Simulation summary

Cu3AgTi2 (P3m1, No. 156), zinc atom occupying a silver lattice site, sublattice concentration 1/9
functional: GGA-PBEsol
density of electronic states g(E) within roughly 0.4 eV on either side of the Fermi level: 0.730 states/eV per atom

MoNaKO2F4 (P4/nmm, No. 129)
functional: LDA
calculated band-gap energy: 1.62 eV

Pt5Ge2 (C2/c, No. 15)
functional: r²SCAN
heat of formation: -0.36 eV atom⁻¹

VMoSi (P-62m), (10-10) surface, 17.2 Å film
functional: LDA
calculated band-gap energy: 0.00 eV

ordered Cd0.25Zn0.75S (P-4m2, No. 115), antimony atom occupying a zinc lattice site (site 1 of 2), sublattice concentration 1/12
functional: N12
remark: doubtful: it includes the strain energy of another functional's geometry
ΔE_sub: 3.56 eV

Ga3In4As7 (P1, No. 1), neutral indium monovacancy (site 3 of 4), 28-atom supercell, referenced to the pure elements
functional: rMS-RPBEl
remark: doubtful: it includes the strain energy of another functional's geometry
energy of formation: 2.96 eV

PbCdAs2 (I-42d, No. 122), neutral arsenic-on-cadmium antisite defect, 32 atoms per supercell
functional: r²SCAN
average nearest-neighbor outward relaxation at the defect site: -0.133 angstrom
largest host-atom relaxation distance: 0.151 angstrom

GaAgMgCa (F-43m, No. 216)
functional: PET-OMAD-S (machine-learned potential)
aggregate compressional wave velocity VP: 3.864 km/s
speed of sound (shear waves, polycrystal): 1.958 km/s
Debye temperature from elastic wave velocities: 238.1 K

Cu12Ca (C2/m, No. 12), neutral copper monovacancy (site 2 of 3), 26-atom supercell, Ca-rich conditions
functional: GGA-PBEsol
energy of formation: 0.94 eV

W2Mo2S5Se3 (Cm)
functional: LDA
calculated maximum bandgap in the neighbourhood of the Fermi energy: 0.816 eV
calculated electronic gap between occupied and empty levels: 0.816 eV

NbTa4Hf3C8 (Cm, No. 8), phosphorus atom occupying a carbon lattice site (site 2 of 8), sublattice concentration 1/24
functional: LDA
remark: doubtful: it includes the strain energy of another functional's geometry
ΔE_sub: 1.18 eV

TiNbMo4Ru2 (R-3m), (11-20) surface, 4.4 Å film
functional: GGA-PBEsol
E_vac − EF: 4.49 eV

ordered Sn0.1875Ge0.6875Si0.125 (P3m1, No. 156)
functional: r²SCAN
length of lattice vector a: 4.105 angstrom
c: 26.99 angstrom

AlSe (P63mc, No. 186), isolated sheet, 1-layer slab
functional: rev-vdW-DF2
ionization potential (IP): 6.06 eV

CsC8(10-10) surface (P6/mmm, No. 191), 8.6 Å thick layer
functional: rSCAN
E_vac − EF: 2.98 eV

VPd3 (P63/mmc), (0001) surface, 6.6 Å film
functional: HSE
remark: doubtful: the cells may be in different spin or electronic states, so their differences needn't come from the stated change
net spin moment: 0.52 μB per atom